tetragonal TiNiSi$_2$ (space group #123) | DFT-LDA | volume 12.2 Å³ per atom
tetragonal NaTmO$_2$ (space group #141), (001) in-plane biaxial strain of +1.5% | MACE-MPA-0 (machine-learned potential) | volume 13.6 Å³ per atom
Zn5S3SeTe (space group R3m), -3.6% biaxial strain in the (0001) plane | MACE-MPA-0 (machine-learned potential) | volume 21.5 Å³ per atom
AuIn4 (space group C2/m), -1.6% uniaxial strain along [010] | DFT (PBEsol) | volume 24.0 Å³ per atom